Simulation summary

| compound | functional | remark | result |
|---|---|---|---|
| K on BP(001) | r²SCAN with HSE06 band edges | this method failed a lab check: a barrier's change between two contacts on one III–V crystal; this method failed a lab check: a barrier's change between two nitrides or other such compounds on Si or Ge | electron Schottky barrier 1.60 eV; hole Schottky barrier 0.34 eV |
| Sb contact to In$_{2}$AsP(001) | r²SCAN with HSE06 band edges | this method failed a lab check: a barrier's change between two contacts on one III–V crystal; this method failed a lab check: a barrier's change between two nitrides or other such compounds on Si or Ge | electron Schottky barrier 0.15 eV; hole Schottky barrier 0.60 eV |
| LuSi contact to Ge(100) | r²SCAN with HSE06 band edges | - | electron Schottky barrier 0.35 eV; hole Schottky barrier 0.30 eV |
| Fm-3m HfN(100) on P63/mmc MoTe2(0001) | r²SCAN+rVV10 with HSE06 band edges | this method failed a lab check: a barrier's change between two metals on one substrate | electron Schottky barrier 0.40 eV; hole Schottky barrier 0.81 eV |
| Au(111) [Fm$\bar{3}$m] on a BaSiN$_{2}$(010) [Cmce] substrate | r²SCAN+rVV10 with HSE06 band edges | this method failed a lab check: a barrier's change between two metals on one substrate | electron Schottky barrier 3.71 eV; hole Schottky barrier 0.43 eV |
| TiC on β-Ga2O3(001) | r²SCAN with HSE06 band edges | this method failed its lab check | electron Schottky barrier 0.01 eV; hole Schottky barrier 4.18 eV |
| ML WSi$_{2}$N$_{4}$ on a Tl(0001) electrode | r²SCAN+rVV10 with HSE06 band edges | this method failed a lab check: a barrier's change between two contacts, against spectra | electron Schottky barrier 0.407 eV; hole Schottky barrier 2.287 eV |
| Ca$_{2}$In contact to GaN(10$\bar{1}$0) | r²SCAN with HSE06 band edges | this method failed its lab check | electron Schottky barrier 1.24 eV; hole Schottky barrier 1.91 eV |
| V(110)/TiO$_{2}$(101) (anatase structure) interface | r²SCAN+rVV10 with HSE06 band edges | - | electron Schottky barrier 0.01 eV |
| NbRh contact to ZnS(110) | r²SCAN with HSE06 band edges | this method failed its lab check | electron Schottky barrier 1.23 eV; hole Schottky barrier 2.13 eV |
| La$_{5}$Si$_{3}$ contact to Si(100), with interfacial C | r²SCAN with HSE06 band edges | this method failed its lab check | electron Schottky barrier 0.22 eV; hole Schottky barrier 0.90 eV |
| Ca contact to SiGe(100) | r²SCAN with HSE06 band edges | - | electron Schottky barrier 0.24 eV; hole Schottky barrier 0.80 eV |
| Co$_{2}$Al$_{9}$(101) [P2$_{1}$/c] on a MoSe$_{2}$(0001) [P6$_{3}$/mmc] substrate | r²SCAN+rVV10 with HSE06 band edges | this method failed a lab check: a barrier's change between two metals on one substrate | electron Schottky barrier 0.38 eV; hole Schottky barrier 1.02 eV |
| MoAl$_{5}$ contact to GaN(0001) | r²SCAN with HSE06 band edges | this method failed its lab check | electron Schottky barrier 0.84 eV; hole Schottky barrier 2.31 eV |
| a-Ho$_{0.9}$Ga$_{0.1}$O$_{1.5}$ gate dielectric on 3C-SiC | r²SCAN with hybrid band edges | a learned potential made the glass; this method failed its lab check; 4f levels left out | electron barrier height 2.491 eV; hole barrier height 0.804 eV |
| Th(100) [Fm$\bar{3}$m] on a BaSrTi$_{2}$O$_{6}$(110) [I4mm] [perovskite (100)] substrate | r²SCAN+rVV10 with HSE06 band edges | this method failed a lab check: a barrier's change between two metals on one substrate | electron Schottky barrier 0.09 eV; hole Schottky barrier 3.21 eV |
| PtBi$_{2}$ contact to Si(111) | r²SCAN with HSE06 band edges | this method failed its lab check | electron Schottky barrier 0.74 eV; hole Schottky barrier 0.38 eV |
| RhTe on GaN(000-1) | r²SCAN with HSE06 band edges | this method failed its lab check | electron Schottky barrier 1.07 eV; hole Schottky barrier 2.08 eV |
| Pd(111) on Sc2Si2O7(110) (thortveitite structure) | r²SCAN+rVV10 with HSE06 band edges | - | electron Schottky barrier 2.56 eV |
| a-B$_{0.8}$Sc$_{0.2}$O$_{1.5}$ gate dielectric on Ge | r²SCAN with hybrid band edges | a learned potential made the glass; this method failed its lab check | electron barrier height 4.499 eV; hole barrier height 3.667 eV |
| IrSi on ZnS(110) | r²SCAN with HSE06 band edges | this method failed a lab check: a barrier's change between two contacts on one III–V crystal; this method failed a lab check: a barrier's change between two nitrides or other such compounds on Si or Ge | electron Schottky barrier 1.66 eV; hole Schottky barrier 1.70 eV |
| Y(0001) on ScPO4(100) (zircon structure) | r²SCAN+rVV10 with HSE06 band edges | - | electron Schottky barrier 1.10 eV |
| Er contact to AlGaN$_{2}$(10$\bar{1}$0) | r²SCAN with HSE06 band edges | this method failed its lab check; 4f levels left out | electron Schottky barrier 1.69 eV; hole Schottky barrier 2.49 eV |
| TaCo$_{2}$Ga contact to ZnSe(001) | r²SCAN with HSE06 band edges | this method failed its lab check | electron Schottky barrier 0.86 eV; hole Schottky barrier 1.44 eV |